vdW-DF-C09 run on FeCs₃Se₄ (space group I4/mmm, tetragonal) (remark: not the ground state; doubtful: it includes the strain energy of another functional's geometry) finished: energy of formation = -0.76 eV/atom
r²SCAN run on Cs2Sn2STe2 (space group C2/m) finished: energy of formation = -0.77 eV/atom
HISS run on Ni₃Fe₇ (space group C2/m, monoclinic), +2% strain along the [001] axis, no transverse cell relaxation (remark: doubtful: the cells may be in different spin or electronic states, so their differences needn't come from the stated change) finished: density of states within about 0.2 eV of the Fermi level = 0.266 states/eV per atom, spin polarisation near the Fermi level = -27.53 %, largest spin moment on one atom = 3.259 μB
HSE run on Pb₄SrBaO₆ (space group Amm2, orthorhombic) finished: density = 7.444 g/cm³, mean distance to the nearest neighbour = 2.261 Å, lattice constant a = 7.985 Å, lattice constant b = 6.315 Å, lattice constant c = 10.17 Å, mean distance from the Pb site to its 3 nearest neighbours = 2.209 Å
r2SCAN+D3(BJ) run on C₄H₇N₃Se₂ (space group P2₁/c, monoclinic) (remark: doubtful: the cells may differ in a second way, such as a distortion that only some of them made, so their differences needn't come from the stated change) finished: volume = 11.6 Å³/atom
rev-vdW-DF2 run on In₂MgSe₄ (space group R-3m, rhombohedral) finished: theoretical band gap = 0.27 eV
PET-OMat-S (machine-learned potential) run on MnFe₂ (space group C2/m, monoclinic), uniaxially strained by -1.5% along [010] finished: volume = 11.2 Å³/atom
SevenNet-l3i5 (machine-learned potential) run on ScSmSi (space group I4/mmm, tetragonal) finished: energy of formation = -0.64 eV/atom